{"formula": "m-zirconia", "case": "Ga_Zr–v_O center, charge 0, spin 1/2, on the O site with 3 Zr at a mean 2.09 Å, about C1 symmetry, nucleus: Zr with 6 O at 2.04 to 2.26 Å, with the most spin", "xc": "r²SCAN on HSE06 geometries", "remark": "not checked against measurements; this charge is never the stable one", "quadrupole coupling eQVzz/h of ⁹¹Zr [MHz]": -56.5}